Simulation summary

With PBE, we obtain for La6Ge3I5 (C2/m) an enthalpy of formation of -1.3 eV atom⁻¹.